1. In1 Rh1 Zr6 (R-3, no. 148): r²SCAN CIELAB lightness L* 82, CIELAB a* 0.00, CIELAB b* (+ yellow, − blue) 5, C* value in CIELAB color space 5
2. Ba1 Bi3 (C2/m, no. 12): r2SCAN+rVV10 CIELAB lightness L* 79, CIELAB a* -1, CIELAB b* (+ yellow, − blue) -1, C* value in CIELAB color space 1